{"formula": "tetragonal Li2AgPS4", "sg": "No. 121", "xc": "PBEsol+D3(BJ)", "computed band gap [eV]": 2.00}
{"formula": "tetragonal PdNiGe", "sg": "No. 129", "xc": "r2SCAN", "lowest optical phonon at the zone centre (negative if imaginary) [cm⁻¹]": 99.66}
{"formula": "tetragonal Zn4SSe2Te", "sg": "No. 115", "xc": "r2SCAN", "electron effective mass [m_e]": 0.13}
{"formula": "orthorhombic BaSrMgSb2", "sg": "No. 36", "xc": "HSE06", "computed smallest direct gap [eV]": 1.324, "hole mass (harmonic mean over directions) [m_e]": 0.365}
{"formula": "Y6AlGaN2", "sg": "Fm-3m", "xc": "MS-B86bl", "formation energy [eV/atom]": -0.96}
{"formula": "tetragonal Cs2BaH4", "sg": "No. 139", "xc": "PBEsol", "elastic Debye temperature [K]": 153.5}
{"formula": "orthorhombic CsH2SI", "sg": "No. 51", "xc": "PBEsol", "computed band gap [eV]": 3.86}
{"formula": "AlSiS3", "sg": "P-31m", "case": "on the lattice of InSiS3", "xc": "HSE06+D3", "computed band gap [eV]": 2.65}